compound; space group; system; theory; remark; result
monoclinic Nb2TiVS8; Cm; biaxial ε_∥ = +3%, (001) plane; GGA-PBEsol; -; magnetic moment 0.11 Bohr magnetons per atom
trigonal HfZrTiSe6; P3m1; -; PET-OMat-S (machine-learned potential); doubtful: it includes the strain energy of another functional's geometry; formation energy from the elements -1.23 eV atom⁻¹
cubic NiB; Pm-3m; -; PET-OMat-S (machine-learned potential); without LO-TO splitting; highest Γ-point phonon frequency 317 cm^-1
trigonal TiSn3Se8; P-3m1; -; MACE-MPA-0+D3(BJ) (machine-learned potential); -; formation energy from the elements -0.57 eV atom⁻¹
tetragonal PbSi4Ge5; I-4m2; biaxial ε_∥ = -1%, (001) plane; revTPSS; -; density of states within about 0.2 eV of the Fermi energy 0.083 states/eV per atom
LiGdSiO4; Pnma; -; PBE+U; -; largest atomic spin magnetic moment 6.840 μ_B
trigonal Ga2InB3N6; P3m1; -; GGA-PBE; -; cell volume per atom 9.4 Å3/atom
orthorhombic Al4NSb3; Amm2; -; DFT-LDA; -; "ρ 4.460 g cm⁻³; average nearest-neighbor distance 2.269 Å; lattice parameter a 3.969 Å; lattice constant b 8.246 Å; c-axis length 11.09 Å"